Computed values

Calculations on an isolated pair of neutral Pd and Ta atoms (lowest electronic state found, relative to the separate atoms) with scalar-relativistic ωB97M-V (remark: not checked against measurements) yield an interaction energy (0.4 Å apart) of 7573.3 eV, an interaction energy (0.45 Å apart) of 5244.7 eV, an interaction energy (0.5 Å apart) of 3690.6 eV, an interaction energy (0.6 Å apart) of 1973.9 eV, an interaction energy (0.7 Å apart) of 1124.2 eV and an interaction energy (0.8 Å apart) of 653.2 eV.

Calculations on anatase TiO2:Al (2 Al replacing Ti, 1 O vacancy, 16-formula-unit cell) (one quasi-random cell, stress-free, space group P1) with r²SCAN+rVV10 (remark: not checked against measurements) yield a mean bond length of Ti of 1.932 Å, a shortest bond of Ti of 1.777 Å, an effective coordination number of Ti of 5.7, a largest displacement of Ti from its ideal site of 0.26 Å, a mean bond length of Al of 1.868 Å and a shortest bond of Al of 1.779 Å.

With scalar-relativistic Hartree-Fock, we obtain for an isolated Kr⁰–Kr⁰ atom pair (lowest electronic state found, spin-unrestricted) (remark: unlike r2SCAN's) a net number of unpaired spins (1.6 Å apart) of 2.

With LDA, we obtain for wurtzite Al0.67Sc0.33N containing 8.33 at.% lanthanum relative to total cations ((0001) film at -3% biaxial strain, one quasi-random Al28Sc16La4N48 cell) (remark: not checked against measurements) a longitudinal sound speed along c at open circuit of 8.32 km/s.

With rev-vdW-DF2, we obtain for a substitutional As atom in the top layer of Rh(111) a height of As above the clean surface's top atoms of 0.01 Å, a displacement of As from the lattice site of 0.01 Å, a distance from As to the nearest Rh of 2.67 Å, a Bader charge of As of 0.07 e and a largest displacement of a host atom of 0.02 Å.

With r²SCAN+rVV10, we obtain for sub-stoichiometric tetragonal Hf0.25Zr0.75O2 (P42/nmc) with 6.25% uncompensated vacancies on O sites (stress-free, one quasi-random Zr24Hf8O60 cell) a mean Born effective charge of Hf of 5.53 e, a mean Born effective charge of Zr of 5.11 e and a mean Born effective charge of O of -2.78 e.

With GGA-PBEsol, we obtain for polar o-Hf0.5Zr0.5O2 with 3.12% of the cations replaced by Ge (stress-free, one quasi-random Zr16Hf15GeO64 cell, uniform polarization reversal with oxygen crossing the cation planes, through Pbcm) (remark: the same calculation in r2SCAN+rVV10 missed its lab check; real films switch at far lower fields) an intrinsic coercive field from the path's steepest slope (forward) of 15.6 MV/cm and an intrinsic coercive field from the path's steepest slope (backward) of 15.7 MV/cm.

Calculations on H2 adsorbed on Pt (111), bare (1.07 nm² cell) with optB88-vdW//r²SCAN+rVV10 (remark: not checked against measurements; its electronic state is in doubt) yield a molecular adsorption energy (negative if bound) of -0.07 eV.

With r²SCAN ΔSCF on r²SCAN+rVV10 geometries, we obtain for a C atom (bonded to 3 H and N; one of 6 alike) of intact adsorbed SiH(NMe2)3 on clean RuAl(110) surface (coverage 1.00 per nm²) (remark: not checked against measurements; at best metastable, as a reacted form is lower; the hole is probably overscreened in this small cell) a core-level C 1s binding-energy shift (relative to C bonded to 3 H and N in gaseous SiH(NMe2)3, after adding the adsorbate-free surface's work function) of -0.41 eV and a final-state (screening) part of the C 1s shift (relative to C bonded to 3 H and N in gaseous SiH(NMe2)3, after adding the adsorbate-free surface's work function) of -2.14 eV.

With B2GP-PLYP-D3(BJ)//ωB97X-D3(BJ), we obtain for the gas-phase dissociative electron attachment e⁻ + ScHEt2 → ScEt2 + H⁻ (remark: not checked against measurements) a thermochemical threshold energy at 0 K of 2.68 eV.

Calculations on STHs (O-O peroxide defect, q = +2) in a-In-Zn-O (In/Zn = 1/2) (on atoms within a few Å of an O site at the top of the valence band, originally bonded to Zn at 1.93 Å, Zn at 1.97 Å, Zn at 2.00 Å, Zn at 2.03 Å) with DD-PBE0 (remark: a learned potential made the glass; not checked against measurements, and a related check on crystals missed; one site in one model) yield a transition level below conduction band (+2/0) of 1.97 eV and a transition level above valence band (+2/0) of 0.95 eV.

With r²SCAN+rVV10, we obtain for wurtzite AlN co-doped with Mg (8.33% of cation sites) and Hf (8.33% of cation sites) ((0001) film at +3% biaxial strain, one quasi-random Al40Mg4Hf4N48 cell, single domain) (remark: this method missed its lab check) a piezoelectric constant d33,f of a clamped film (along its normal) of 12.97 pm/V.

Calculations on the model's 5 Al atoms bonded to six O in the amorphous Al2O3 in a stack of Al2O3-covered 4H-SiC(0001) with PBEsol on HSE06 geometries (remark: atoms' shifts narrowly missed their lab check; one small model of the interface; the frozen core made Al's shifts 12% off in test molecules) yield a mean initial-state Al 2p binding-energy shift (relative to the mean line inside the amorphous Al2O3) of -0.22 eV, a lowest initial-state Al 2p binding-energy shift (relative to the mean line inside the amorphous Al2O3) of -0.70 eV and a highest initial-state Al 2p binding-energy shift (relative to the mean line inside the amorphous Al2O3) of 0.34 eV.

With optB88-vdW//rev-vdW-DF2, we obtain for the reaction Mo(N(CH3)2)3* → Mo(N(CH3)2)2* + N(CH3)2* on Si-terminated tetragonal MoSi2(112) (remark: the same calculation in rev-vdW-DF2 missed its lab check; the surface itself rearranges; the barrier may be too low, as DFT didn't follow the whole path) an activation barrier from the adsorbed reactant of 0.62 eV.

Calculations on an In atom (bonded to 5 O at 2.03 to 2.22 Å) in low-density amorphous InGaZnO4 (5.53 g/cm³) (defect-free, quenched sample 1) with r²SCAN with semicore states (remark: such values missed their lab check, which had only other elements; a learned potential made the glass) yield a quadrupole coupling C_Q of ¹¹⁵In of 247 MHz.

Calculations on the etch step (*O)SiF3 + HF(g) → *OH + SiF4(g) (HF breaking the last Si-O back bond; once the site has reacted with 1 HF) on α-quartz SiO2(0001) with 9.7 geminal silanols per nm² (1.44 nm² cell) with r²SCAN+rVV10 yield a zero-point correction to the activation barrier (from the adsorbed state) of -0.06 eV, a zero-point correction to the transition-state energy (relative to the separated reactants) of 0.02 eV, a zero-point correction to the adsorption energy before reaction of 0.09 eV and a zero-point correction to the reaction energy (from the separated reactants to the separated products) of 0.08 eV.